First-principles data

We ran DFT-r2SCAN on CuO<sub>4</sub>Sc<sub>2</sub> (P4/mmm) and found that its density ρ is 4.70 g/cm³, its energy relative to competing phases is 346 meV atom⁻¹, its E<sub>coh</sub> is 5.96 eV per atom and its total density of states (TDOS) at E<sub>F</sub> is 0.19 per eV per atom. When GeIn<sub>3</sub>Pd<sub>4</sub> (Im-3m) is calculated with DFT-r2SCAN, the density ρ is 10.25 g/cm³, the energy relative to competing phases is 106 meV atom⁻¹, the E<sub>coh</sub> is 3.87 eV per atom and the total density of states (TDOS) at E<sub>F</sub> is 0.32 per eV per atom.